Compound, System, Theory, Remark, Electronic energy of the reactant complex relative to the isolated reactants [kJ mol⁻¹], Electronic energy of the Ge–F bond-forming first transition state with respect to the separated reactants [kJ mol⁻¹], "Relative electronic energy of the first intermediate (adduct, separated reactants = 0) [kJ mol⁻¹]", "Relative electronic energy of the second intermediate (bond cleaved, new group at the center, separated reactants set to zero) [kJ mol⁻¹]", Electronic energy of TS3 (H transfer) relative to the separated reactants [kJ mol⁻¹], Electronic energy ΔE of the product complex referenced to the free reactants [kJ mol⁻¹]
"germanium–germanium bond cleavage of Ge(OGeH3)3–GeH3 by HF2⁻ in water, modelling germanium under its native oxide", "associative attack at 1 molar etchant, with 3 more water molecules included explicitly", ωB97M-V/SMD//B3LYP-D4, this method missed its lab check, -45.9, -15.0, -37.0, 70.8, 77.0, -73.7